First-principles data

rhombohedral Fe4Co3Ni9 (R-3m), point defect Mo_Fe (next to 3 Co and 9 Ni), with 25% molybdenum / r2SCAN / density of states within about 0.4 eV of the Fermi level 0.648 states/eV per atom / spin polarisation near the Fermi level -30.90 % / net spin moment of the cell 18.32 μB / largest spin moment on one atom 3.287 μB
monoclinic Al6AsSb5 (C2) / PET-MAD-S 1.6 (machine-learned potential) (remark: without LO-TO splitting) / highest zone-center phonon frequency 345 cm⁻¹
monoclinic La6PtSe5 (C2/m), point defect Hf_La (site 1 of 2), substitution level 1/18 / PET-OMAD-S (machine-learned potential) / substitution energy 1.97 eV
orthorhombic SnSi4Ge5 (Imm2) / r2SCAN / lattice constant a 4.005 Å / lattice constant b 4.005 Å / lattice constant c 28.32 Å
SrPdZnSn2, (100) film, about 9 Å thick (on the ordered crystal's own axes), with Pt for the outermost Pd / HSE12s+SOC (remark: doubtful) / density of states within about 0.2 eV of the Fermi level 0.466 states/eV per atom
monoclinic TaWMo2S8 (Pm), neutral point defect V_Mo (site 1 of 2), 24 atoms per supercell / r2SCAN+SOC / density of states within about 0.4 eV of the Fermi level 0.381 states/eV per atom
orthorhombic Hf2Fe2IrRhAlIn (I2_12_12_1) / HSE06 / volume 15.1 Å³ per atom
monoclinic NaSnF2Br (P2_1/m), (001) surface plane, 7.7 Å thin film / HSE06 / electron affinity 1.84 eV
orthorhombic Zn2HfO4 (Pbam), (010) surface plane, 9.6 Å thin film / PBEsol / calculated smallest direct gap 2.758 eV
tetragonal TiPd2 (I4/mmm), (001) surface plane, 17.2 Å thin film / r2SCAN / density of states within about 0.2 eV of the Fermi level 0.816 states/eV per atom
rhombohedral Ag3Zn2Al6 (R-3m), point defect Sn_Al (next to 9 Al and 3 Zn), substitution level 1/24 / PBEsol / density of states within about 0.4 eV of the Fermi level 0.336 states/eV per atom
monoclinic In3GaSe3S (Cm) / rev-vdW-DF2 / lattice constant a 6.836 Å / lattice constant b 3.950 Å / lattice constant c 16.62 Å / density 5.103 g/cm³ / mean distance to the nearest neighbour 2.596 Å / mean distance from Se to its 3 nearest neighbours 2.610 Å
RhPdAgIn (F-43m), Ni substituting for Pd, 1 in 8 / PBEsol / substitution energy 0.84 eV
tetragonal MoPd6Zn (P4/mmm), neutral point defect Zn_Pd (next to 4 Mo and 8 Pd), 32-atom supercell, elemental reference states / PBEsol / formation energy -0.10 eV
monoclinic BaSrCa2Pt (P2/m), point defect La_Ca, substitution level 1/12 / HSE06 (remark: doubtful: it includes the strain energy of another functional's geometry) / substitution energy -0.17 eV
monoclinic Zr4N3 (C2/m), neutral point defect H_i, Zr-rich limit, 42-atom supercell / SOGGA11 (remark: doubtful: it includes the strain energy of another functional's geometry) / formation energy -0.42 eV
cubic KSrRhH6 (F-43m), (110) surface plane, 5.4 Å thin film / r2SCAN+D3(BJ)-ATM / calculated band gap 3.78 eV
orthorhombic germanium(IV) sulfide (GeS2) (Fdd2) / N12-SX / calculated smallest direct gap 3.754 eV
Hf5Ge3 (P63/mcm), Ag substituting for Hf (8-fold site), 1 in 20 / vdW-DF / density of states within about 0.4 eV of the Fermi level 0.534 states/eV per atom
Tl2ReCl2Br4 (C2/m), (001) surface, 5.9 Å film / PBEsol (remark: not the ground state) / electron affinity 4.92 eV
orthorhombic KLi2Sb (Pmmn) / LDA / bulk modulus 19 GPa
monoclinic ZrSeTe (Cm), point defect As_Te (site 1 of 4), substitution level 1/12 / SG4 / density of states within about 0.4 eV of the Fermi level 0.227 states/eV per atom
cubic Cs2AgIrCl6 (Fm-3m), (110) surface plane, 10.7 Å thin film / sX-LDA / electron affinity 5.29 eV
HfVSe3Te (Cm) / MS-PBEl (remark: doubtful: it includes the strain energy of another functional's geometry) / formation energy -0.87 eV per atom